DFT results

formula; space group; case; theory; remark; result
monoclinic HfO2; P21/c; magnesium–silicon defect pair (MgHf–SiHf), charge -2, C1 symmetry, local vibrational mode: the highest of 2, mainly a stretch of O-Si; PBEsol at r²SCAN's lattice; its lab check passed, but had no case like this; harmonic wavenumber 880 cm-1
pair of neutral Mg and Cr atoms in vacuum; -; lowest electronic state found, spin-unrestricted; scalar-relativistic Hartree-Fock; unlike r2SCAN's; "net number of unpaired spins (0.9 Å apart) 4; net number of unpaired spins (1.1 Å apart) 6; net number of unpaired spins (1.2 Å apart) 6; net number of unpaired spins (1.3 Å apart) 6; net number of unpaired spins (1.4 Å apart) 6; net number of unpaired spins (1.5 Å apart) 6"